Computed values

r2SCAN, for its lowest face predicts that ThS (No. 225) has a surface energy of 0.95 J/m^2 and a workfunction ϕ of 2.04 eV. When it is measured, the work function is 3.4 eV (Richardson constant 100 A/cm2K2).

VASP (PBE) predicts that As in Si(001) exposed to Sb at Δμ_Sb = −0.4 eV has a surface energy γ of 0.716 J/m^2, a potential at the clearing threshold of -0.906 eV, an average surface stress σs of -0.141 N/m, a distance in μ from phase coexistence of 0.50 eV and a ΔE (segregation) of -1.10 eV.

r²SCAN gives As solute in (001)-oriented Ge (+1% strain) in contact with Sb at Δμ = −0.05 eV a surface energy γ of 0.283 J/m^2, an average surface stress σs of 0.268 N/m, a distance in μ from phase coexistence of 0.78 eV and a ΔE (segregation) of -0.702 eV.

Our DFT code (r2SCAN) gives Si in Ge(001) at −3% strain under Sb at Δμ = −0.04 eV a surface energy γ of 0.279 J/m^2, a potential at the clearing threshold of -0.783 eV, an average surface stress σs of -0.117 N/m, a distance in μ from phase coexistence of 0.74 eV and a ΔE (segregation) of 0.0558 eV.

r2SCAN, for its lowest face gives Ti5Sn3H8 (No. 123) a surface energy of 0.35 J/m^2 and a workfunction ϕ of 4.44 eV.

vdW-DF-cx, for its lowest face predicts that Hf2Br6Cl (P-1) has a surface energy of 0.11 J/m^2 and an E_vac − E_VBM for this surface of 4.64 eV.

r2SCAN, for its lowest face gives Ca2ErCu3 (P3m1) a surface energy of 0.36 J/m^2 and a workfunction ϕ of 2.90 eV.

r2SCAN, for its lowest face predicts that TmBO3 (Cmcm) (remark: 4f levels left out) has a surface energy of 0.84 J/m^2 and an E_vac − E_VBM for this surface of 6.53 eV.

r2SCAN, for its lowest face predicts that CaSO4 (No. 121) has a surface energy of 0.35 J/m^2 and an E_vac − E_VBM for this surface of 7.52 eV.

r2SCAN, for its lowest face gives SD-Li2PO2N a surface energy of 0.58 J/m^2 and an E_vac − E_VBM for this surface of 5.30 eV.

r2SCAN, for its lowest face gives Pt2GaPb2 (No. 164) a surface energy of 0.19 J/m^2 and a workfunction ϕ of 3.88 eV.